[r2SCAN + spin-orbit coupling] Ba2ZnF6 [Cmce]: valence spin splitting = 0.00 meV, valence spin splitting coefficient α = 0.00 eV Å, conduction spin splitting = 0.00 meV, conduction spin splitting coefficient α = 0.00 eV Å
[DFT-r2SCAN] TbCrB4 [Pbam]: mean Bader basin volume (Tb) = 13.8 Å³, mean Bader basin volume (Cr) = 9.5 Å³, mean Bader basin volume (B) = 9.0 Å³
[DFT-HSE06] monoclinic C12H6N4O2S2 [P2_1/c, no. 14]: calculated band gap = 2.76 eV
[r2SCAN+rVV10] rhombohedral Bi2Ge2Te5 [R3m, no. 160]: mean Bader charge (Bi) = 0.74 e, mean Bader charge (Ge) = 0.38 e, mean Bader charge (Te) = -0.45 e
[r2SCAN+rVV10] orthorhombic Rb2OSeCl4 [Cmcm, no. 63]: energy above hull = 20 meV/atom, cohesive energy = 3.04 eV/atom, density = 3.04 g/cm³
[r2SCAN+rVV10] tetragonal Ba2MnPd3Sb4 [P-4m2, no. 115]: nearest neighbours (Pd–Sb) = 2.71 Å, nearest neighbours (Mn–Sb) = 2.76 Å, nearest neighbours (Ba–Sb) = 3.58 Å
[DFT-r2SCAN] Nb2BS MAX phase: mean Bader basin volume (Nb) = 12.8 Å³, mean Bader basin volume (B) = 12.3 Å³, mean Bader basin volume (S) = 18.9 Å³
[DFT-r2SCAN] LaY5Au6 [Cmmm]: interband ε2 (0.5 eV) = 65, interband ε2 (0.75 eV) = 47, interband ε2 (1 eV) = 32, interband ε2 (1.25 eV) = 15, interband ε2 (1.5 eV) = 8.0, interband ε2 (2 eV) = 8.1
[r2SCAN+rVV10] monoclinic Na2HoYSe4 [P2/m, no. 10]: mean electron mass = 0.53 electron masses
[DFT-r2SCAN] orthorhombic SrNi2Zn2 [Fddd, no. 70]: width of hyperbolic range = 0.00 eV, mean interband ε2 from 800 to 2500 nm = 37
[DFT-r2SCAN] monoclinic CdZnO2 [Cm, no. 8]: nearest neighbours (Zn–O) = 1.92 Å, nearest neighbours (Cd–O) = 2.19 Å
[r2SCAN+rVV10] orthorhombic MgBi [P2_12_12_1, no. 19]: nearest neighbours (Mg–Bi) = 2.92 Å
[DFT-r2SCAN] filled skutterudite LaOs4P12 [Im-3, no. 204]: states at the Fermi level per eV per atom of its element (La 5d) = 0.098, states at the Fermi level per eV per atom of its element (La 4f) = 0.17, states at the Fermi level per eV per atom of its element (Os 5d) = 0.35, states at the Fermi level per eV per atom of its element (P 3p) = 0.24
[DFT-r2SCAN] tetragonal YTiZn2 [P4/mmm, no. 123]: shear modulus = 47.2 GPa, Young's modulus = 119 GPa, Poisson ratio = 0.26, density = 5.91 g/cm³, hydrostatic bulk modulus = 82.7 GPa, universal anisotropy index = 1.4
[DFT-r2SCAN] tetragonal Ti2Ni2Sn [P4/mbm, no. 127]: mean Bader basin volume (Ti) = 10.2 Å³, mean Bader basin volume (Ni) = 15.9 Å³, mean Bader basin volume (Sn) = 21.5 Å³
[DFT-r2SCAN] cubic Mg4Ir7Ge6 [Im-3m, no. 229]: colour CIELAB (L*) = 74, colour CIELAB (a*) = -2, colour CIELAB (b*) = -1, colour CIELAB (C*) = 3
[DFT-r2SCAN] monoclinic NiAl4 [C2/c, no. 15]: states at the Fermi level per eV per atom of its element (Ni 3d) = 0.32, states at the Fermi level per eV per atom of its element (Al 3p) = 0.20
[DFT-r2SCAN] tetragonal Rh2PdSn2 [P4/mbm, no. 127]: permittivity at 633 nm (ε1) = 0.29, permittivity at 633 nm (ε2) = 13
[r2SCAN+rVV10] Cd(PF6)Cl [P1]: electron density of states mass = 0.62 m_e, effective density of conduction states at 300 K = 1.2e+19 per cm³, distance to the next conduction band = 4.13 eV, hole mass = 13 m_e, hole density of states mass = 19 m_e, effective density of valence states at 300 K = 2.1e+21 per cm³
[DFT-r2SCAN] monoclinic YIrZn11 [C2/m, no. 12]: unscreened plasma energy of free electrons = 4.37 eV, least unscreened plasma energy over polarisations = 3.72 eV, lowest plasmon = 13.39 eV, plasmonic quality −ε1/ε2 at 633 nm = 0.52, sunlight absorbed by an opaque piece = 34 %, daylight through a 10 nm film = 26 %
[DFT-r2SCAN] Mn3Se4 [P-1]: shear modulus = 24.1 GPa, Young's modulus = 61.5 GPa, Poisson ratio = 0.27, density = 5.38 g/cm³, hydrostatic bulk modulus = 40.6 GPa, universal anisotropy index = 0.85
[r2SCAN+rVV10] hexagonal K5AuAs2 [P6_3/mmc, no. 194]: nearest neighbours (Au–As) = 2.48 Å, nearest neighbours (K–As) = 3.27 Å, nearest neighbours (K–Au) = 3.28 Å
[r2SCAN+rVV10] C6H6FN [Pca21]: electron density of states mass = 1.7 m_e, effective density of conduction states at 300 K = 5.7e+19 per cm³, distance to the next conduction band = 0.00 eV, hole mass = 3.2 m_e, hole density of states mass = 4.0 m_e, effective density of valence states at 300 K = 2e+20 per cm³
[r2SCAN shifted to the HSE06 gap] trigonal GdY2N3 [P-3m1, no. 164]: calculated onset above band gap = 0.47 eV, onset of direct absorption at 10 per μm = 1.67 eV, direct absorption at 589 nm = 19 per μm, efficiency of an ideal solar cell 0.5 μm thick by direct absorption = 15.6 %
[DFT-r2SCAN] Ba2Ga2Al [C2/m]: elastic constant (C44) = 28.7 GPa, elastic constant (C55) = 12.7 GPa, elastic constant (C66) = 19.1 GPa, elastic constant (C15) = 6.1 GPa, elastic constant (C25) = -1.6 GPa, elastic constant (C35) = 6.3 GPa
[DFT-HSE06] trigonal Bi2FeO6 [P321, no. 150]: sizes of the largest moments within atomic spheres (Fe) = 4.02 μB
[DFT-r2SCAN] Hf3ZrZn4 [P4/mmm]: reflectance (450 nm) = 56 %, reflectance (550 nm) = 58 %, reflectance (633 nm) = 55 %, reflectance (650 nm) = 55 %
[DFT-r2SCAN] hexagonal ScMgIn [P6_3/mmc, no. 194]: energy of formation = -0.38 eV per atom
[DFT-r2SCAN] CaFe2O4-type BaHo2O4: electron mass (along b) = 0.37 m_e, electron mass (along c) = 0.88 m_e, electron mass (along a) = 1.1 m_e
[DFT-HSE06] triclinic C12H12BN8O4PbRe [P-1, no. 2]: calculated band gap = 4.28 eV
[r2SCAN+rVV10 shifted to the HSE06 gap] trigonal Cs2LiRuCl6 [P-3m1, no. 164]: refractive index at long wavelengths = 1.83, electronic permittivity = 3.35, refractive index at 589 nm = 1.91, birefringence at long wavelengths = 0.023, birefringence at 589 nm = 0.087, onset of direct absorption at 1 per μm = 2.22 eV
[DFT-r2SCAN] HgPdF5 [C2/c]: mean electron mass = 1.70 electron masses